Calculated properties

Compound	Symmetry	Functional	Mean atomic volume [Å³/atom]
InGa$_{3}$N$_{4}$	Pm, No. 6	GFN1-xTB (tight binding)	13.9